Compound; Space group; System; Theory; Remark; log₁₀ solubility of N (N/host atomic ratio) at 100 °C; log₁₀ solubility of N (N/host atomic ratio) at 400 °C; log₁₀ solubility of N (N/host atomic ratio) at 800 °C
Mo; #229; N_i, at 1 bar N2, assuming no compound formation; PBEsol on rescaled r2SCAN geometries; the same calculation in r2SCAN missed its lab check on heats of solution; -7.9; -6.1; -5.2
Nb; Im-3m; interstitial N, under 1 bar of N2, if no compound forms; r2SCAN+rVV10 on rescaled r2SCAN geometries; "the same calculation in r2SCAN missed its lab check on heats of solution; beyond the dilute limit, so only a formal value"; 36.2; 18.3; 10.1
Fe; #229; N bound to a monovacancy, ferromagnetic, equilibrium vacancy concentration, p(N2) = 1 bar, assuming no compound formation; PBEsol on rescaled RPBE geometries; not checked against measurements; -20.2; -12.9; -9.4
NiAl; #221; N_i, at 1 bar N2, assuming no compound formation; r²SCAN; not checked against measurements; -24.6; -15.5; -11.2
Cu; #225; N bound to a monovacancy, vacancies in thermal equilibrium, NH3 and H2 partial pressures of 1 bar each, neglecting compound formation; r2SCAN+rVV10 on rescaled r2SCAN geometries; not checked against measurements; -44.1; -23.5; -13.7
Ni3Si; Pm-3m; interstitial N, under 1 bar of N2, if no compound forms; r²SCAN; not checked against measurements; -32.3; -20.3; -14.7
PtAl2; #225; N_i, at 1 bar N2, assuming no compound formation; RPBE on rescaled r2SCAN geometries; "not checked against measurements; a lower, broken-up form of the interstitial isn't counted"; -25.2; -15.8; -11.3